First-principles data

- Au2InAl2 (P63/mmc): r2SCAN meta-GGA mass density 9.45 g/cm3, energy relative to competing phases 13 meV/atom, atomisation energy per atom 3.67 eV/atom, total DOS at the Fermi energy 0.37 per eV per atom
- ordered Mg0.5Zn0.5TiO3 (R3), compare: mixture: RPBE against the same mixture RPBE energy relative to the mixture of competing phases 20 meV/atom
- S (P3121): r²SCAN+D4 formation enthalpy 0.04 eV/atom [measured: S (monoclinic β, P21/c): formation enthalpy = 0.3 kJ/mol (relative to rhombic sulfur)]
- Rh4Ge3Sb6Te3 (R3): r2SCAN meta-GGA net spin moment 0.00 μB per atom
- LiLa2OsO6 (P21/c): r2SCAN meta-GGA computed band gap 1.21 eV
- GdNbN2S (P3m1): DFT (PBE) modulus of rigidity 60 GPa, E-modulus 157 GPa
- Sc2ReIr (Fm-3m): r2SCAN meta-GGA net spin moment 0.07 μB per atom
- Na2CdS2 (Pbcn): r2SCAN meta-GGA formation enthalpy -1.09 eV/atom
- NaFe11O16 (Cm): r²SCAN+U net spin moment 0.46 μB per atom
- BiVO4 (P21/m): DFT (PBE) net spin moment 0.00 μB per atom
- Ti3SnV2S4 (P-6m2): DFT (PBE) modulus of rigidity 85 GPa, E-modulus 209 GPa
- TiPtSi (F-43m): r²SCAN+rVV10 net spin moment 0.00 μB per atom